r2SCAN predicts that Ba substituting for Sr in SrPd4Si [Pmma] (1 in 4) has a lattice constant a of 7.894 Å, a b of 3.847 Å, a length of lattice vector c of 7.236 Å, a mean dopant–neighbour distance over the 13 closest atoms of 3.302 Å and a ΔV_atom/V_atom of 1.670 %. r2SCAN predicts that a (110)-oriented TiRh₂Al₃ surface [No. 123] (4.2 Å film) has a DOS within ~0.2 eV of EF of 0.726 states/eV per atom. PBEsol predicts that Sb₂VO₅ [No. 2] has a highest spin moment of any atom of 0.876 μB. HSE06 predicts that a (101̄0)-oriented W₂Co₃Ni₃ surface [No. 155] (9.7 Å film) has a work function Φ of 4.4 eV. HSE06 predicts that a neutral N vacancy in OsCd2C6N6 [P-31m] (30-atom cell, from the pure elements) (remark: doubtful: it includes the strain energy of another functional's geometry) has a defect formation energy of 4.6 eV. HISS predicts that a (100)-oriented CaAl₄ surface [No. 139] (8.6 Å film) (remark: doubtful) has a DOS within ~0.2 eV of EF of 0.311 states/eV per atom. HSE06 gives S at the P position in ZrIrP [No. 62] (1 in 8) a DOS within ~0.4 eV of EF of 0.204 states/eV per atom. HLE17 gives Mg₄ZnSe₅ [No. 160] a direction-averaged hole mass mh (harmonic mean) of 0.675 mₑ.